Formula  Symmetry  Case  Theory  Remark  Result
hydroxylated (101) face of α-cristobalite SiO2 with 4.9 OH nm⁻² present as single silanols  -  band of the Si-O stretch of OH bonded to Si (mixed with the motion of the slab's own bonds; 4 modes per cell) at the reacting site after the step B-O-H* + HfCl4 → B-O-HfCl3* + HCl (earlier: BCl3 binds at O-H and loses Cl as HCl, then H2O replaces the grafted group's Cl with OH, releasing HCl (twice)), cell area 1.6 nm²  rev-vdW-DF2  not checked against measurements; the product may have lower forms  surface-normal component of the infrared intensity per cell 120 km/mol
baddeleyite-type hafnium oxide  -  Lu substitutional on Hf complexed with a Lu substitutional on Hf, spin state with total moment 1 μB for defect charge -1 and 0 μB for defect charge -2, metastable form of the defect at charge -2  HISS  one charge is never the lowest (negative U); the pair isn't bound at some charges; the host also self-traps holes; such values missed their lab check  vertical luminescence energy for valence-band hole capture, initial defect charge -2 0.18 eV; vertical photoionization energy for hole emission from charge state -1 2.93 eV
wurtzite GaN  P63mc  In on Ga's site next to a vacancy of Ga, charge 0, spin 3/2, about Cs symmetry, nucleus: Ga with 4 N at 1.93 to 1.94 Å, 3.91 Å from the atom with the most spin, mean of 2 alike  DD-PBE0 on HSE06 geometries  the isotropic part lacks core polarization  Fermi contact term for ⁶⁹Ga -30.2 MHz; anisotropic part (A∥ − a_iso)/2 of the ⁶⁹Ga hyperfine interaction 1.25 MHz
H-terminated 4H-SiC(0001) with one H bonded to every topmost Si  -  recoil ejection of SiH from the surface, T = 0 K, supercell area 0.98 nm², outward normal recoil of the whole SiH species, with its Si atom 1.49 Å deeper than the topmost atom and 3 Si–C bonds to the surface  PBEsol on r²SCAN geometries  not checked against measurements  frozen-fragment dissociation energy for loss of neutral SiH 10.71 eV
sapphire (alumina)  -  Y substitutional on Al complexed with an O vacancy defect, net magnetization 1 μB (q = -1), 0 μB (q = -2)  DD-r²SCAN  the spin is unsure; a lower electronic state was found; such values missed their lab check  vertical optical ionization energy, electron to the conduction band, initial charge state -2 2.32 eV; vertical luminescence energy for valence-band hole capture, initial defect charge -2 7.83 eV
CaF2  Fm-3m  Na on Ca's site next to a vacancy of F, in its lowest form at each charge  DFT-HSE06  the supercell may bias an open shell's anisotropy; not checked against measurements  lowest eigenvalue of the elastic dipole tensor in charge state -1, with the Fermi level at the VBM (positive for lattice expansion) 2.9 eV; second-largest principal value of the elastic dipole tensor Pij at q = -1 with the Fermi level at the valence band edge (positive sign for expansion) 3.2 eV; P_max(q = -1, EF = E_VBM), largest eigenvalue of the elastic dipole tensor (positive = expansion) 3.2 eV
Ru (ruthenium)  #194  pair of substitutional copper (replacing ruthenium) and interstitial boron atoms, 96-site supercell, pair separation 1.94 Å, 2 common host neighbors, B coordinated by 5 Ru  DFT-r2SCAN  not checked against measurements  binding energy of the complex (positive if association is favoured) 0.237 eV
rutile tin dioxide  #136  Cr substitutional on Sn, charge -1, spin 3/2, about D2h symmetry, nucleus: Sn with 6 O at 2.04 to 2.09 Å, 3.68 Å from the atom with the most spin, mean of 4 alike  DFT-HSE06  the isotropic part lacks core polarization  isotropic component of the tin-119 hyperfine tensor -18.9 MHz; anisotropic ¹¹⁹Sn hyperfine coupling constant b (A∥ = a + 2b) -1.07 MHz